We ran HSE06 on the ZnLa3N (11-20) surface (R-3c, rhombohedral) (10.6 Å slab) and found that its density of states within about 0.2 eV of the Fermi level is 0.571 states/eV per atom. When S substituting for O (4-fold site) in Ti3O4 (I4/mmm) (1 in 20) is calculated with PBEsol, the substitution energy is 4.16 eV. When a neutral Li-on-Cd antisite (site 3 of 3) in RbLiCd3O4 (Cm) (27-atom cell) is calculated with r2SCAN+rVV10, the net spin moment of the cell is 1 μB and the largest spin moment on one atom is 0.406 μB. When the CuAuPtTi (1 0 0) surface (I-4m2, tetragonal) (7.8 Å slab) is calculated with HSE06, the calculated band gap is 0.00 eV. When a Ca substitutional on Sr (CaSr) in SrSnO3 (strontium tin oxide) (Imma, orthorhombic) (site fraction 1/6) is calculated with SG4, the substitution energy is 0.08 eV. We ran r2SCAN on a Ga substitutional on vanadium (Ga_V) (4-fold site) in VSc2O5 (I-4, tetragonal) (site fraction 1/5) and found that its lattice constant a is 7.733 Å, its lattice constant c is 14.48 Å, its mean distance from the doped site to its 4 nearest neighbours is 1.866 Å and its change in volume per atom is -1.500 %. When Ir3Nb (R-3m, rhombohedral) is calculated with AM05, the density of states within about 0.4 eV of the Fermi level is 0.437 states/eV per atom. When K2Na3AuO4 (C2/m) is calculated with r2SCAN+D3(BJ), the calculated widest gap near the Fermi level is 2.285 eV and the calculated gap between filled and empty levels is 2.285 eV. When the (110) surface of CoNiZn2 (Fm-3m) (6.0 Å film) is calculated with vdW-DF2, the calculated band gap is 0.00 eV. When the (11-20) surface of LuAuSi (P-6m2) (8.5 Å film) is calculated with r2SCAN+SOC, the density of states within about 0.2 eV of the Fermi level is 0.483 states/eV per atom. When ordered Mg2Sn1.5Ge1.5O8 (P3m1, trigonal) is calculated with MN15-L, the calculated widest gap near the Fermi level is 3.333 eV and the calculated gap between filled and empty levels is 3.333 eV. We ran BEEF-vdW on an Al substitutional on B (AlB) (site 1 of 2) in CrTa2B6 (P6/mmm, hexagonal) (site fraction 1/24) (remark: doubtful: it includes the strain energy of another functional's geometry) and found that its substitution energy is 4.49 eV.